DFT results

β-Si3N4(0001) with 6.0 NH2 and 6.0 NH per nm², surface N atom (bonded to 3 Si, and to Ru of the adsorbate; 1.1 Å below the adsorbate-free surface's top heavy atom) beside the adsorbed product of the step N-H* + Ru(EtCp)2 → N-Ru(EtCp)* + EtCpH, coverage 0.67 per nm² / r²SCAN ΔSCF on r²SCAN+rVV10 geometries (remark: its lab check passed, but had no case like this; the product may have lower forms) / N 1s XPS binding energy referred to the vacuum level of the surface before adsorption and calibrated to a single measured peak: 400.92 eV / EB(N 1s) − EB(substrate N 1s): 0.50 eV / N 1s initial-state shift vs. the substrate line: 0.64 eV / ΔBE_final(N 1s) vs. substrate peak: -0.14 eV
a-SiO₂ with OH coverage of 4.1 nm⁻², N atom (in H8NSi3; bonded to 3 Si) of the adsorbed product of the step O-H* + SiH3(NSi2H6) → O-SiH2(NSi2H6)* + H2, coverage 0.69 × 10¹⁴ cm⁻² / r²SCAN ΔSCF on r²SCAN+rVV10 geometries (remark: its lab check passed, but had no case like this; one small patch, and a learned potential made the glass; the surface is metastable, as it has a lower form; the product may have lower forms) / N 1s XPS binding energy referred to the vacuum level of the surface before adsorption and calibrated to a single measured peak: 403.60 eV